First-principles data

Calculations on an O atom (neighbours Zn at 1.91 Å (which has 2 O), Zn at 2.00 Å (4 O), Zn at 2.09 Å (4 O), In at 2.24 Å (6 O); 2.84 Å from the defect) at an O vacancy (charge 0; the missing O was bonded to 1 In and 3 Zn; nearest metals Zn at 1.3 Å, Zn at 1.5 Å, Zn at 2.1 Å, In at 2.6 Å and In at 3.4 Å) in amorphous ternary oxide containing indium and zinc in a mole ratio of 1 to 5 (broadening = 1 eV, energy calibrated to expt. ZnO peak) with r2SCAN with half a core hole (remark: such values missed their lab check; a learned potential made the glass; includes a lasting rearrangement of the glass) yield an O K-edge absorption onset at a cross section of 0.25 Mb of 531.49 eV, an intensity-weighted mean energy of the O K-edge absorption (528–548 eV) of 538.57 eV, an O K-edge XAS peak position (1st of 4 peaks) of 534.0 eV, an E_peak (O K-edge XAS, 2nd of 4 peaks) of 535.9 eV, an O K-edge XANES peak position (peak 3 of 4) of 541.3 eV and an energy of the 4th of 4 peaks in the oxygen K-edge X-ray absorption spectrum of 546.6 eV.
With rev-vdW-DF2, we obtain for MoO₂(acac)2 on Mo(321) with 7.8 H/nm² preadsorbed (1.67 nm² cell, acac: acetylacetonate) a minimum Mo(ads)-Mo(surf) bond distance of 2.67 Å, a shortest adsorbate-to-substrate O–Mo bond distance of 1.99 Å, a shortest adsorbate-to-substrate C–Mo bond distance of 2.23 Å, a shortest adsorbate-to-substrate H–Mo bond distance of 2.02 Å, a longest C–C bond in the adsorbed species of 1.54 Å and a longest Mo–O bond in the adsorbed species of 2.14 Å.
With HSE06-D3//r2SCAN+rVV10, we obtain for octafluorocyclobutane adsorbed on bare In0.5Ga0.5As(110) (adsorbed as the whole molecule, 0.69 per square nanometre) (remark: the same calculation in r2SCAN+rVV10 missed its lab check; the alloy is an ordered stand-in) an E_slab+ads − E_slab − E_ads,free of -0.37 eV.
With rev-vdW-DF2, we obtain for an antiparallel MgCl₂-on-SnS₂ bilayer along the AbC AcB → AbC BaC sliding path (stacking written from the bottom layer up, anion sites capitalized, lattice mismatch fully accommodated by strain) (remark: not checked against measurements) an in-plane lattice parameter a of 3.660 Å, a change in the electrostatic potential offset (upper vacuum plateau minus lower) of 5.7 mV, a reversible 2D polarisation P_⊥ (half the absolute change in perpendicular dipole moment per unit area) of 0.025 pC/m and a maximum interlayer shear stress for sliding out of AbC AcB stacking of 231 MPa.
With DD-r2SCAN, we obtain for the Taᵢ defect in beta-Si₃N₄ (M_tot = 2 μ_B at q = +1, M_tot = 1 μ_B at q = 0) a (+/0) charge transition level above the VBM of 4.41 eV and a (+/0) charge transition level below the CBM of 2.54 eV.
Calculations on a Si vacancy with N in place of C beside it near the interface of nitrided SiO2 on the polar faces of 4H-SiC (3.2 Å into 4H-SiC from interface 1, Si face (0001) of 4H-SiC against nitrided SiO₂) with HSE06 (remark: one site in one model; a broken-symmetry spin state; this method missed its lab check) yield a thermodynamic transition level ε(0/-1) relative to the 4H-SiC valence band maximum of 1.51 eV.
With r2SCAN+rVV10, we obtain for an O-vacancy–2F complex near the interface of an amorphous HfO₂ overlayer on monolayer WS₂ (depth in a-HfO₂ = 1.1 Å, relative to interface 1) (remark: one site in one model; the defect moves or rebonds away from this site; a lower structure may be missing; not checked against measurements) a binding energy (positive if bound) relative to 2 free F atoms (Fermi level at the VBM of monolayer WS2) of 7.64 eV, a binding energy (positive if bound) relative to 2 free F atoms (Fermi level at mid-gap of monolayer WS2) of 9.35 eV and a binding energy (positive if bound) relative to 2 free F atoms (Fermi level at the CBM of monolayer WS2) of 11.06 eV.
With r2SCAN on HSE06 geometries, we obtain for the (Si_Ga + Hᵢ) complex in zinc-blende GaAs (F4̄3m) (charge +1, spin 1/2, about C3v symmetry, nucleus: Ga with 4 As at 2.43 to 2.45 Å, 2.43 Å from the atom with the most spin, mean of 3 alike) (remark: this charge is never the stable one) an atomic spin population (Voronoi partitioning) of 0.002 electrons.
Calculations on H_i in a-In-Sn-O (In:Sn = 9:1) (E_F at CBM, ½H₂ as reference state, 153-atom structure no. 2) with r²SCAN (remark: a learned potential made the glass; the activation energy is too high, to judge by measurements on In-Ga-Zn oxides) yield a combined formation (lowest) and long-range migration energy, E_f + E_b, in the +1 charge state of -0.64 eV.
With r2SCAN+rVV10, we obtain for the F₂ + clean bixbyite In₂O₃(111) system (adsorbed as the whole molecule, 0.56 per square nanometre) (remark: not checked against measurements; at best metastable, as a reacted form is lower in r2SCAN+rVV10) an E_slab+ads − E_slab − E_ads,free of -0.38 eV.
With r2SCAN+rVV10, we obtain for the reaction OH(surface) + 1/2 F2(g) → F(surface) + 1/2 O2(g) + 1/2 H2(g) on MgO(111) pre-hydroxylated to 13.1 bridging OH/nm², with 9.8 OH/nm² subsequently displaced by F (periodic surface cell, 0.92 nm² in area) (remark: not checked against measurements) a ΔE_r averaged over coverage from 0 to this value of -1.09 eV.
Calculations on the post-reaction complex for the gas-phase ligand metathesis WH₂(O)Cl₂ + AlH₃ → WH₃(O)Cl + AlH₂Cl (spin singlet) with ωB97X-D3(BJ) (ωB97X-V for some structures) yield a relative entropy at 298 K and 1 bar (vs. separated reactants) of -152.4 J/(mol K).
With HSE06 on r2SCAN+rVV10 geometries, we obtain for monoclinic HfO₂ (P21/c) alloyed with Y and Nb at 6.25% and 6.25% of the metal sites, respectively (coherent with the (001) plane of the polar phase at -2% biaxial strain, in its own most stable orientation, one SQS supercell (Hf₂₈Y₂Nb₂O₆₄)) (remark: not checked against measurements) a shift of the highest occupied level from its position in the polar Pca2_1 film, using anion alignment of -0.08 eV and a CBO with respect to the polar Pca21 film, aligned at the anions of -0.07 eV.
With r²SCAN, we obtain for an O atom (bonded to 1 In and 3 Zn; 3.31 Å from the defect) at an O vacancy holding one H (charge +1; as H on metal; the missing O was bonded to 2 In and 2 Zn; nearest metals Zn at 1.9 Å, In at 2.3 Å, Zn at 2.6 Å, In at 2.7 Å and Zn at 3.1 Å) in amorphous ternary oxide containing indium and zinc in a mole ratio of 1 to 2 (remark: such values missed their lab check; a learned potential made the glass) a ¹⁷O NMR quadrupolar coupling parameter C_Q of -2.46 MHz and a quadrupolar asymmetry parameter η_Q of 0.73.
With r2SCAN+rVV10//rev-vdW-DF2, we obtain for gaseous Os2(C5Me5)2H4 in the saturated vapor over solid Os2(C5Me5)2H4 (molecular crystal, space group P2/c, 2 formula units per primitive cell) (remark: the same calculation in rev-vdW-DF2 missed its lab check on differences between like compounds; melting and decomposition are ignored; a very soft mode may overstate the entropy and pressure) a mol. frac. at temp. where VP is 1 Torr of 1.
Calculations on NiCl2 adsorbed on Ni-terminated δ-Ni2Si(100) (axes b < a < c) precovered with 22.9 Ni per nm² (slab area 1.05 × 10⁻¹⁴ cm² per cell) with r2SCAN+rVV10//rev-vdW-DF2 (remark: the same calculation in rev-vdW-DF2 missed its lab check on clean surfaces; a bond is so stretched that an adsorbate may be little more than its pieces; may include the slab's own magnetism; an adsorbed state may be short-lived; it may split as it lands) yield a chemisorption or physisorption energy (negative if bound) of -4.39 eV and a ΔE_ads relative to the clean surface (positive = weaker adsorption) of -0.70 eV.
With rev-vdW-DF2, we obtain for the band of the Sn-H stretch of SnH bonded to three Si (one mode per cell) at the reacting site before the step H* + H* → H2(g) (at neighbouring atoms of two dimers in one row (Si-H and Sn-H)) on Si(001)-2x1 with a chemisorbed H layer (computational cell 2.4 nm² in area) a mean internuclear distance r of the bonds taking part in the stretch of 1.731 Å.
With PBEsol, we obtain for zirconium diffusing through bulk rhodium (remark: the same calculation in r2SCAN missed its lab check) a Zr_Rh–V_Rh pair migration barrier of 1.94 eV.
With RPBE//r2SCAN+rVV10, we obtain for the reaction Y* + TiF4(g) → [1 Ti in Y's place, with 1 F adsorbed]* + YF3(g) at a top Y atom (originally bonded to 5 O) on (111)-oriented bixbyite Y₂O₃ with a clean surface (periodic surface cell, 1.94 nm² in area) (remark: not checked against measurements) a calculated reaction energy of the conversion reaction of -0.49 eV.
With ωB97M-V with measured sublimation enthalpies and rev-vdW-DF2's formation energy of the solid, we obtain for the reaction 2 Ni(PF3)4(g) + 27 AlH3(N(CH3)3)(g) → Ni2Al3(s) + 24 AlF(g) + 27 N(CH3)3(g) + 57/2 H2(g) + 8 PH3(g) (remark: this method missed its lab check) a change in enthalpy on reaction, ΔH, at 298 K of 14.91 eV.
Calculations on Zn₂SnO₄ (P₄₁₂₂) with 6.25% of the Zn sites occupied by Sb (1.5×10²¹ cm⁻³) (periodically repeated neutral dopants, site with 4 O neighbors and point symmetry 2, r2SCAN lattice constants of the pristine host, no SOC) with r²SCAN (remark: not checked against measurements) yield a doping-induced shift of the lowest sublevel of the split valence band edge of -0.162 eV, a spectral weight w of the lowest-lying state split from the VB edge of 24 %, a doping shift ΔE_v of the second-lowest-energy component of the split VB edge of -0.067 eV, a share of the valence-band-edge spectral weight in the second-lowest split level of 11 %, a doping shift of the third-lowest level of the split valence-band edge of 0.000 eV and a share of spectral weight in the third-lowest sublevel of the split VBM of 57 %.
Calculations on a Zn atom (bonded to 3 O at 1.99 to 2.12 Å and 1 Zn at 2.48 Å; 2.0 Å from the defect's centre; 7.3 Å into the amorphous In3GaZn2O8 from the other interface) at an O vacancy (charge 0; 6.8 Å into the amorphous In3GaZn2O8 from the interface) in a stack of amorphous In₃GaZn₂O₈ capped with amorphous Al₂O₃ with HSE06 (remark: one small model of the interface; includes a wider rearrangement of the stack; atoms move off their sites) yield an IAO partial charge on Zn in the ground state of 1.15 e.
Calculations on the (Al_Sn + F_O) complex in rutile SnO₂ (P4₂/mnm) (charge +1, spin 1/2, about Cs symmetry, nucleus: Sn with 6 O at 2.03 to 2.24 Å, 2.24 Å from the atom with the most spin) with PBEsol on HSE06 geometries yield an atomic spin population (Voronoi partitioning) of -0.006 electrons.
With HISS, we obtain for interstitial oxygen near the interface between amorphous Al₂O₃ and the underlying amorphous SiO₂ (0.3 Å into the amorphous SiO2 from interface 2, bonded to 1 Al + 1 O + 1 Si at charge 0, bonded to 3 Al at charge -2) (remark: one site in one model; shallow levels aren't counted; its depth differs with its charge) an equilibrium charge state for E_F = E_VBM of a-Al₂O₃ of 0.00 e and a q at E_F = E_CBM of amorphous Al₂O₃ of -2 e.